Q: What does DD-r2SCANH with spin-orbit coupling give for Ca2AuO2Cl (R-3m, rhombohedral)?
A: The DD-r2SCANH minimum direct gap minus fundamental gap is 0.00 eV.

Task: estimate the DD-r2SCANH with spin-orbit coupling result for Sr2CaF6 (Immm, orthorhombic).
Answer: DD-r2SCANH minimum direct gap minus fundamental gap 0.09 eV

Q: What does DD-r2SCANH with spin-orbit coupling give for LuY2O4I (Cmcm, orthorhombic)?
A: The DD-r2SCANH minimum direct gap minus fundamental gap is 0.16 eV.

Task: estimate the DD-r2SCANH with spin-orbit coupling result for CsK2As7 (R3, rhombohedral).
Answer: DD-r2SCANH minimum direct gap minus fundamental gap 0.13 eV

Q: What does DD-r2SCANH with spin-orbit coupling give for BaThO3 (barium thorate) (Pm-3m, cubic)?
A: The DD-r2SCANH minimum direct gap minus fundamental gap is 0.00 eV.

Task: estimate the DD-r2SCANH result for NaB2F7 (R-3).
Answer: DD-r2SCANH minimum direct gap minus fundamental gap 0.08 eV

Task: estimate the DD-r2SCANH with spin-orbit coupling result for KAg3S2 (C2/m, monoclinic).
Answer: DD-r2SCANH minimum direct gap minus fundamental gap 0.08 eV

Q: What does DD-r2SCANH with spin-orbit coupling give for Rb2TiBr4F2 (I4/mmm, tetragonal)?
A: The DD-r2SCANH minimum direct gap minus fundamental gap is 0.04 eV.

Q: What does DD-r2SCANH give for Kurrol's salt (sodium metaphosphate) (P21/c, monoclinic)?
A: The DD-r2SCANH minimum direct gap minus fundamental gap is 0.00 eV.

Q: What does DD-r2SCANH with spin-orbit coupling give for SrTi2O5 (Pmmn, orthorhombic)?
A: The DD-r2SCANH minimum direct gap minus fundamental gap is 0.00 eV.

Task: estimate the DD-r2SCANH with spin-orbit coupling result for Mg2ZnP2 (P3m1, trigonal).
Answer: DD-r2SCANH minimum direct gap minus fundamental gap 0.58 eV

Q: What does DD-r2SCANH with spin-orbit coupling give for Li3TlO2 (R-3m)?
A: The DD-r2SCANH minimum direct gap minus fundamental gap is 0.28 eV.

Task: estimate the DD-r2SCANH with spin-orbit coupling result for TlBa2SbO6 (C2/m).
Answer: DD-r2SCANH minimum direct gap minus fundamental gap 0.00 eV

Q: What does DD-r2SCANH with spin-orbit coupling give for BaF2 (barium fluoride) (P63/mmc, hexagonal)?
A: The DD-r2SCANH minimum direct gap minus fundamental gap is 0.20 eV.

Task: estimate the DD-r2SCANH with spin-orbit coupling result for Cu3SbI6 (P31m, trigonal).
Answer: DD-r2SCANH minimum direct gap minus fundamental gap 0.03 eV

Task: estimate the DD-r2SCANH with spin-orbit coupling result for LuAcO3 (I4/mcm).
Answer: DD-r2SCANH minimum direct gap minus fundamental gap 0.00 eV

Q: What does DD-r2SCANH with spin-orbit coupling give for layered perovskite Rb2MgF4?
A: The DD-r2SCANH minimum direct gap minus fundamental gap is 0.10 eV.

Q: What does DD-r2SCANH with spin-orbit coupling give for InOF (indium oxyfluoride) (Fddd, orthorhombic)?
A: The DD-r2SCANH minimum direct gap minus fundamental gap is 0.00 eV.

Q: What does DD-r2SCANH with spin-orbit coupling give for stannite Cu2ZnSiTe4 (I-42m)?
A: The DD-r2SCANH minimum direct gap minus fundamental gap is 0.11 eV.

Q: What does DD-r2SCANH with spin-orbit coupling give for CsCuSe4 (P21, monoclinic)?
A: The DD-r2SCANH minimum direct gap minus fundamental gap is 0.03 eV.

Q: What does DD-r2SCANH with spin-orbit coupling give for Na3AuO2 (Fmmm)?
A: The DD-r2SCANH minimum direct gap minus fundamental gap is 0.22 eV.

Q: What does DD-r2SCANH with spin-orbit coupling give for Rh2O3 (rhodium(III) oxide) (C2/m, monoclinic)?
A: The DD-r2SCANH minimum direct gap minus fundamental gap is 0.00 eV.

Q: What does DD-r2SCANH with spin-orbit coupling give for MgZn3Te4 (I-42m)?
A: The DD-r2SCANH minimum direct gap minus fundamental gap is 0.00 eV.

Q: What does DD-r2SCANH with spin-orbit coupling give for MgIn2F4 (I4/mmm, tetragonal)?
A: The DD-r2SCANH minimum direct gap minus fundamental gap is 0.07 eV.